Calculated properties

Task: estimate the HSE06-D3//r²SCAN+rVV10 result for SiH3(NiPr2) adsorbed on Ge(100)-(2×1), with one H on each dimer atom (coverage 0.78 per nm², intact) (remark: not checked against measurements).
Answer: adsorption energy, defined as E(adsorbate/surface) − E(surface) − E(free adsorbate) -0.62 eV

Task: estimate the LDA result for Ga0.75Sc0.25N (wurtzite), In content 16.7% of cation sites (single-domain, fully relaxed Ga28Sc12In8N48 supercell, one special quasi-random structure) (remark: not checked against measurements).
Answer: piezoelectric coefficient e33 1.54 C m⁻², piezoelectric coefficient e31 -0.57 C m⁻², piezoelectric coefficient e15 -0.31 C m⁻² and piezoelectric stress constant e31,f of a clamped thin film -1.32 C m⁻²

Task: estimate the r²SCAN+rVV10 result for antipolar Pbca-ZrO2 with 6.25% of the host cations replaced by germanium (epitaxial constraint: polar phase (001), biaxial strain -3%, orientation of lowest energy for this phase, 1 SQS, Zr30Ge2O64).
Answer: average effective coordination number of Ge 5.7, mean interatomic distance from Ge to its bonded neighbors 1.945 Å, average effective coordination number of Zr 6.7, mean interatomic distance from Zr to its bonded neighbors 2.142 Å, average effective coordination number of O 3.3 and mean interatomic distance from O to its bonded neighbors 2.122 Å

Task: estimate the HSE result for Fe on Ga's site with added H near the interface of amorphous Al2O3 on amorphous InGaZnO4 (2.3 Å into the amorphous InGaZnO4 from interface 1) (remark: one site in one model; this method missed its lab check).
Answer: isotropic 57Fe hyperfine parameter at the most spin-polarized atom in charge state +1 -23.6 MHz

Q: What does r²SCAN + spin-orbit coupling give for Bi4I (C2/m) (r²SCAN geometry, b < c < a setting) (remark: without dispersion, so weakly bound layers or chains may lie too far apart)?
A: The ρλ product (constant mean free path, from the direction-averaged conductivity) is 58.6 ×10⁻¹⁶ Ω m².

Task: estimate the r²SCAN result for a Ga atom (bonded to 5 O at 1.89 to 2.00 Å) in amorphous multicomponent oxide with In, Ga and Zn cations in a mole ratio of 1:4:1 (pristine, quenched model 2) (remark: such values missed their lab check; a learned potential made the glass).
Answer: C_Q (e²qQ/h) of ⁷¹Ga 11.5 MHz and electric field gradient asymmetry parameter 0.75

Q: What does ωB97M-V//ωB97X-D3(BJ) give for the gas-phase dissociative ionization e⁻ + Bi(NMe2)2 → Bi(NMe2)⁺ + NMe2 + 2 e⁻ (remark: not checked against measurements)?
A: The thermodynamic threshold (T = 0 K) is 8.32 eV.

Q: What does PBEsol ΔSCF on r²SCAN+rVV10 geometries give for a C atom (in CH2; bonded to 2 H, and to 3 Mo of the surface) of the adsorbed product of the step Me* → CH2* + H* (earlier: Me is adsorbed alone) on bare Mo(110) (coverage 0.89 per nm²) (remark: the product may have lower forms)?
A: The binding energy E_b of the carbon 1s level with respect to the Fermi energy after calibration to one experimental line is 283.57 eV.

Task: estimate the r²SCAN+rVV10//rev-vdW-DF2 result for the TiSi2 (011) surface (Fddd) (outer planes as cut: Si2/Ti2/Si2/Si2 at depths of 0.0/1.0/1.9/3.0 Å, axes: 4.8 × 8.3 × 8.5 Å) (remark: not checked against measurements).
Answer: work function 4.99 eV
As measured, TiSi2 (Fddd) has a work function of 3.95 eV.

Q: What does RPBE//rev-vdW-DF2 give for the reaction MoH2Cp2(g) + 2 SiH2I2(g) → MoSi2(s) + CpH(g) + 5/2 C2H2(g) + 5/2 H2(g) + 4 I(g) (remark: this method missed its lab check, putting depositions too far uphill)?
A: The reaction energy (electronic) is 9.91 eV, the Δ_rG at 200 °C, p_i = 1 bar for every gas is 5.50 eV, the Δ_rG at 300 °C, p_i = 1 bar for every gas is 4.63 eV and the Δ_rG at 400 °C, p_i = 1 bar for every gas is 3.75 eV.

Task: estimate the ωB97M-V//r²SCAN+rVV10 result for the reaction Zr(NH3)* + 4 F* → ZrF4(NH3)(g) at the added Zr atom (originally bonded to 6 F) on β-ZrF4(100) plus one ZrF4 formula unit (1.54 nm² surface cell) (remark: not checked against measurements).
Answer: E_des(etch product) 2.56 eV

Task: estimate the r²SCAN-D4//ωB97X-D3(BJ) result for the gas-phase ion-pair formation e⁻ + GaH3(PMe3) → GaH2(PMe3)⁺ + H⁻ + e⁻ (remark: not checked against measurements).
Answer: thermodynamic threshold (T = 0 K) 8.02 eV

Q: What does ωB97M-V//ωB97X-D3(BJ) give for the gas-phase dissociation ZrCl2(OtBu)⁺ → ZrCl(OtBu) + Cl⁺ (remark: not checked against measurements; a ground state's spin is unsure)?
A: The ΔE of dissociation at 0 K is 11.47 eV.

Task: estimate the r²SCAN+rVV10 result for the reaction O-H* + SiMe2(nBu)(NMe2) → O-SiMe2(nBu)* + HNMe2 (SiMe2(nBu)(NMe2) = butyl(dimethylamino)dimethylsilane) on amorphous Al2O3 surface bearing 7.2 OH groups per nm² (2.22 nm² supercell) (remark: not checked against measurements; one patch of a glass that a learned potential made; the slab has a lower form).
Answer: ΔE, separated reactants → adsorbed products -1.60 eV, E(separated products) − E(separated reactants) -1.19 eV and desorption energy E_des of the gas-phase product 0.41 eV

Task: estimate the RPBE//r²SCAN+rVV10 result for the reaction O-H* + In(NMe2)3 → O-In(NMe2)2* + HNMe2 (first ligand exchange) on hydroxylated wurtzite ZnO(0001), OH_br density = 5.6 nm⁻² (br = bridging) (1.08 nm² surface cell) (remark: not checked against measurements; the polar slab has an unscreened field).
Answer: adsorption energy prior to reaction, negative for binding -0.39 eV, E(separated products) − E(separated reactants) -1.28 eV, reaction energy excluding product desorption (separated reactants to adsorbed products) -1.12 eV and desorption energy E_des (gaseous product) -0.15 eV

Task: estimate the r²SCAN-D4//ωB97X-D3(BJ) result for gaseous Sn(tBu)⁻ (triplet, anion of: (tert-butyl)tin) (remark: the singlet is spin-contaminated, so the true gap is probably about twice this).
Answer: S–T gap E_singlet − E_triplet (without ZPVE) 0.20 eV

Q: What does r²SCAN with half a core hole give for an O atom (neighbours Ga at 1.84 Å (which has 4 O), Ga at 1.89 Å (6 O), Ga at 1.90 Å (5 O)) in Ga2O3 with an amorphous structure (sample 4, generated by quenching, no defect introduced, smeared by 1 eV, energy axis anchored to the peak position measured for ZnO) (remark: not checked against measurements; a learned potential made the glass)?
A: The O K-edge absorption cross section at the 1st of 3 peaks is 1.22 Mb, the O K-edge absorption cross section at the 2nd of 3 peaks is 0.92 Mb and the O K-edge XANES intensity at the top of peak 3 of 3 (as a cross section) is 0.79 Mb.

Q: What does r²SCAN+rVV10 give for the reaction I(g) → I(surface) on bare Ir(111) following iodine adsorption, 11.8 × 10¹⁴ cm⁻² I added (0.76 nm² surface cell) (remark: this method missed its lab check; a rebuilt layer, which a real surface needn't reach)?
A: The average ΔE of reaction over the coverage range from zero to the present coverage is -2.12 eV.

Task: estimate the LAK on r²SCAN geometries result for an O atom (bonded to 1 In, 1 Ga and 1 Zn at 1.87 to 2.10 Å) in amorphous multicomponent oxide with In, Ga and Zn cations in a mole ratio of 1:3:2 (pristine, quenched model 3) (remark: such values missed their lab check; a learned potential made the glass).
Answer: oxygen-17 quadrupolar coupling C_Q 4.09 MHz

Task: estimate the optB88-vdW//rev-vdW-DF2 result for CH3NHCHCH2 adsorbed on Rh(111) (remark: the same calculation in rev-vdW-DF2 missed its lab check on binding energies).
Answer: Gibbs adsorption energy within the harmonic approximation at 200 °C and 10 Pa -0.55 eV, Gibbs adsorption energy within the harmonic approximation at 300 °C and 10 Pa -0.26 eV and Gibbs adsorption energy within the harmonic approximation at 400 °C and 10 Pa 0.02 eV

Task: estimate the rev-vdW-DF2 result for outward diffusion of O at the Al-terminated γ-TiAl(110) surface (indices of the four-atom cell, the most weakly bound atom of an adsorbed layer of 4.4 O atoms/nm² (3 per cell), with the others left on the surface, from its most stable site up to 2.15 Å deep to that on the surface) (remark: not checked against measurements; the shallow and deep sites lie at nearly one depth).
Answer: zero-point-exclusive overall barrier height 0.87 eV, ZPE correction to the activation energy -0.02 eV and prefactor of the rate constant at 300 °C 7.2e+12 s⁻¹

Task: estimate the RPBE//rev-vdW-DF2 result for the loss of one H atom from adsorbed CH3CC to the Ru(0001) surface, leaving CH2CC* and H*.
Answer: E_a from the adsorbed reactant 0.92 eV

Q: What does B2GP-PLYP-D3(BJ)//ωB97X-D3(BJ) give for gaseous TaOCl2 (name: dichlorooxotantalum) (remark: not checked against measurements)?
A: The IE_v is 9.05 eV, the IP_ad is 8.59 eV, the electron affinity (vertical) is 1.83 eV, the adiabatic electron affinity E_ea is 1.90 eV and the negative-ion vertical detachment energy is 1.96 eV.

Task: estimate the ωB97M-V//PBE0-D3(BJ) result for the gas-phase reaction AlHI2 → AlI2 + H (remark: not checked against measurements).
Answer: Δ_rH(298 K) 337.9 kJ/mol

Q: What does CCSD(T)//ωB97X-D3(BJ) give for the gas-phase bond fission of H2SO4 yielding HOSO3 + H (parent molecule: sulfuric acid) (remark: not checked against measurements)?
A: The energy required to break the bond at T = 0 K is 4.69 eV.

Task: estimate the CCSD(T)//ωB97X-D3(BJ) result for the gas-phase dissociation ZnEt(NCO) → ZnEt + NCO (remark: not checked against measurements).
Answer: energy required to break the bond at T = 0 K 4.71 eV

Task: estimate the rev-vdW-DF2 result for subsurface phosphorus occupying an interstitial position in Al-terminated Al3Ta(110) (energetically most favourable site 2.15–5 Å into the slab, at 1.4 P atoms per square nanometre) (remark: this method missed its lab check on pure metals; metastable, as a structure with a displaced host atom lies over 1 eV lower).
Answer: solution energy of phosphorus with respect to gaseous PH3 less 3/2 H2 (exothermic negative) 3.38 eV and E − E(P on surface) 4.28 eV

Q: What does r²SCAN+rVV10 give for an inhibitor layer of trimethoxy(propyl)silane (bound by Si(nPr)(OMe)3 + H* → SiC5H13O2* + CH4O) on beta-Si3N4 (0001) with 6.0 OH and 6.0 NH groups per nm² (1.50 nm² supercell) (remark: this method missed its lab check on layers' densities and losses; the slab has a lower form; this layer may not form)?
A: The reaction energy per added molecule from 0 to 0.7 per nm² is -0.86 eV, the reaction energy per added molecule from 0.7 to 1.3 per nm² is -0.82 eV, the reaction energy per added molecule from 1.3 to 2 per nm² is -0.82 eV and the reaction energy per added molecule from 2 to 2.7 per nm² is 0.13 eV.

Q: What does rev-vdW-DF2 give for the elementary step cyclo[C(CH2CH3)(SiH)CHCHCHCH]* ⟶ cyclo[C(CH2CH3)(Si)CHCHCHCH]* + H* on the Ru/Si-terminated (110) facet of RuSi in the CsCl structure?
A: The breaking Si-H bond distance at the TS is 3.32 Å, the absolute value of the transition-state imaginary frequency, frozen slab is 174 cm-1, the net atomic Bader charges summed over the adsorbate in the transition state is -0.16 e and the zero-point energy correction to the forward activation energy is -0.11 eV.

Task: estimate the PBE0-D3(BJ) result for the gas-phase reaction BeI2 → BeI + I (remark: not checked against measurements).
Answer: reaction enthalpy for bond cleavage at 298 K 377.2 kJ/mol and reaction entropy at a temperature of 298 K and a pressure of 1 bar 127 J/(mol K)

Task: estimate the transition-state theory on r²SCAN+rVV10 result for an Cu adatom at a close-packed step on Cu(100) with Ni at alternate step-edge sites (remark: this method missed its lab check on barriers; the added element's arrangement is assumed; the prefactor is assumed, and may be tenfold off).
Answer: Γ_ex per path for step descent at 25 °C 40 s⁻¹, Γ_ex per path for step descent at 100 °C 6400 s⁻¹, Γ_ex per path for step descent at 250 °C 2.1e+06 s⁻¹ and Γ_ex per path for step descent at 400 °C 5.2e+07 s⁻¹

Q: What does r²SCAN give for Ge interstitial in hydrogenated amorphous silicon nitride (a-SiN:H, 20 at.% H) (lowest-energy site per supercell, averaged over supercells) (remark: not checked against measurements; the glass is a bond-switching model; the guest binds to a flaw of the glass in some cells)?
A: The charge-state transition level (+2/0) referenced to the VBM is 1.22 eV.